{"formula": "(110) superlattice composed of the perovskites SrTiO₃ and LaScO₃", "case": "1 and 1 cation planes in turn, stress-free, space group P21, pseudocubic axes a ≤ b, single domain at 0 K and fixed strain", "xc": "DFT-LDA", "remark": "the same calculation in r2SCAN+rVV10 missed its lab check; the cell is polar, so this may be a frozen ferroelectric's response; omits the quantum motion that keeps real SrTiO3 non-polar", "k value normal to the layers between fields of ±1 MV/cm": 52.2, "induced polarization perpendicular to the layers at E = 1 MV/cm [μC cm⁻²]": 4.53, "out-of-plane ESD at 1 MV/cm [J/cm³]": 2.26}
{"formula": "anatase TiO2 with 1 Y for Ti and 1 F for O in 16 formula units", "case": "lowest arrangement found, stress-free, space group Pm, the ideal anatase cell's axes a ≤ b, single domain at 0 K and fixed strain", "xc": "GGA-PBEsol", "remark": "the same calculation in r2SCAN+rVV10 missed its lab check; seems to include a switch that may be irreversible; the cell is polar, so this may be a frozen ferroelectric's response", "ΔD/(ε0 ΔE) along b between E = ±1 MV/cm": 96.0, "induced polarization along b at 1 MV/cm (stiffer sense) [μC cm⁻²]": 5.72, "energy storage density at 1 MV/cm along b, in the stiffer direction [J/cm³]": 2.79, "electric-field-induced polarisation under 1 MV/cm in the more polarisable sense of the b axis [μC cm⁻²]": 11.11, "stored energy density ∫E dP from 0 to 1 MV/cm along b, on the softer side of the P–E curve [J/cm³]": 3.16}
{"formula": "perovskite cell of 8 CaTiO₃ units with co-substitution of 6 Ca by Y and 6 Ti by Al", "case": "one quasi-random cell, stress-free, space group Pm, pseudocubic axes a ≤ b ≤ c, single domain at 0 K and fixed strain", "xc": "r2SCAN+rVV10 with PBEsol's Born charges and ε∞", "remark": "not checked against measurements; the perovskite cell's tilts and polarity may come from its cation order; r2SCAN+rVV10 overestimates undoped CaTiO3's permittivity", "effective k value along a over ±1 MV/cm": 24.2, "change in a-axis polarization from 0 to 1 MV/cm [μC cm⁻²]": 2.05, "ESD at 1 MV/cm along a [J/cm³]": 1.03}
{"formula": "BaTiO₃ (perovskite, 8 f.u. cell, 1 Si in place of Ti)", "case": "stress-free, space group Cm, pseudocubic axes a ≤ b ≤ c, single domain at 0 K and fixed strain", "xc": "r2SCAN+rVV10 with PBEsol's Born charges and ε∞", "remark": "this method missed its lab check; functionals give different space groups; seems to include a switch that may be irreversible; the cell is polar, so this may be a frozen ferroelectric's response", "ΔD/(ε0 ΔE) along b between E = ±1 MV/cm": 149, "induced polarization along b at 1 MV/cm (stiffer sense) [μC cm⁻²]": 9.32, "energy storage density at 1 MV/cm along b, in the stiffer direction [J/cm³]": 1.29, "electric-field-induced polarisation under 1 MV/cm in the more polarisable sense of the b axis [μC cm⁻²]": 16.95, "stored energy density ∫E dP from 0 to 1 MV/cm along b, on the softer side of the P–E curve [J/cm³]": 6.51}